Simulation summary

formula  system  method  remark  normalised mid-film polar displacement δ/δ_bulk along the bulk displacement direction [%]  magnitude of the in-plane relative cation–anion displacement in the middle of the slab [Å]  cation off-centering with respect to the anion sublattice in the middle of the film, toward the positive face [Å]
a free-standing (101) film of 8 cation layers cut from polar orthorhombic (Pca21) Hf0.5Zr0.5O2  polar axis c, Hf and Zr in alternate planes, with 3 NH3 taken up on each face per 37 Å² cell  r²SCAN+rVV10  not checked against measurements; it may have no barrier to the lower form; only metastable  59  0.178  0.060
Pca2_1 ZrO2 (101) slab in vacuum (8 cation layers)  polar axis ∥ c, double-sided H2O adsorption at 1 per 37 Å² per face  r²SCAN+rVV10  not checked against measurements; it may have no barrier to the lower form; only metastable  51  0.158  0.059
10-cation-layer free-standing (0001) slab of hexagonal wurtzite ZnO (P63mc)  2×2 lateral supercell (A = 36 Å²), F⁻ anions added on the positive polar face and H⁺ cations on the negative one, 2 per face  r²SCAN+rVV10  not checked against measurements  103  0.001  0.642